{"formula": "Sc3GeTe2", "sg": "C2/c", "case": "(010) facet, 6.0 Å thick", "xc": "r²SCAN", "mean distance to the closest neighbouring atom [angstrom]": 2.780, "film thickness (nucleus to nucleus) [angstrom]": 4.481, "minimum nearest-neighbour distance [angstrom]": 2.671}
{"formula": "ordered Ta0.2Nb0.8Ru", "sg": "P4/m", "xc": "PBEsol", "remark": "without LO-TO splitting", "highest Γ-point phonon frequency [cm⁻¹]": 237}
{"formula": "Hf3N2O3", "sg": "Cmc21", "case": "neutral vacancy on the nitrogen sublattice (V_{N}) (3-fold site), 32-atom host supercell, chemical potentials taken from the elemental phases", "xc": "r²SCAN", "defect formation enthalpy ΔH_f [eV]": 5.00}
{"formula": "HfZrCTe", "sg": "P-3m1", "xc": "LAK", "average DOS within approximately ±0.4 eV of the Fermi level [states/eV per atom]": 0.242}
{"formula": "SnCoGe", "sg": "F-43m", "case": "(110) facet, 18.7 Å thick", "xc": "HSEsol", "remark": "doubtful: it includes the strain energy of another functional's geometry", "surface energy per unit area [J m-2]": 1.28}
{"formula": "W2SnS4Se2", "case": "chlorine replacing selenium (Cl_{Se}) (next to 1 Sn and 2 W) in a sheet, with 25% chlorine", "xc": "LDA", "remark": "doubtful", "workfunction [eV]": 5.34}
{"formula": "MgZnTe2", "sg": "Pna21", "case": "(010) surface, 4.4 Å film", "xc": "PBEsol+D3(BJ)", "electron affinity [eV]": 2.66}
{"formula": "V2Pt3", "sg": "I4/mmm", "case": "nickel replacing platinum (Ni_{Pt}) (next to 8 Pt and 4 V), 1/15 substitution", "xc": "HSE06", "average DOS within approximately ±0.4 eV of the Fermi level [states/eV per atom]": 0.520}
{"formula": "Hf6C3O2", "sg": "C2/m", "xc": "r²SCAN", "Debye temperature Θ_D from the average sound velocity [K]": 435.6}
{"formula": "TiCu2Ga", "sg": "Fm-3m", "xc": "r2SCAN+D3(BJ)-ATM", "formation energy [eV atom⁻¹]": -0.28}
{"formula": "Ba2Pd6CuP", "sg": "R-3m", "xc": "HSE06", "average DOS within approximately ±0.2 eV of the Fermi level [states/eV per atom]": 0.148}
{"formula": "ZrTaNi4Si4", "sg": "Cmmm", "xc": "HSE06", "calculated E_g [eV]": 0.00}
{"formula": "Y2Au3Ga4Al", "sg": "C222", "case": "zirconium replacing yttrium (Zr_{Y}), 1/6 substitution", "xc": "optB88-vdW", "remark": "doubtful: it includes the strain energy of another functional's geometry", "substitution energy [eV]": 1.34}
{"formula": "Cs4Mg2Cd2SbAs3", "sg": "Fmm2", "xc": "LDA", "average volume per atom [A^3/atom]": 30.1}
{"formula": "Cu2ZrF8", "sg": "I422", "case": "(101) surface, 9.4 Å film", "xc": "HSE06", "mean distance to the closest neighbouring atom [angstrom]": 1.882, "film thickness (nucleus to nucleus) [angstrom]": 8.448, "minimum nearest-neighbour distance [angstrom]": 1.825}
{"formula": "CmPd3", "case": "(111)-cut slab, ~7 Å thick, outermost Cm replaced by Hf", "xc": "r²SCAN", "magnetic moment [μB per atom]": 0.59}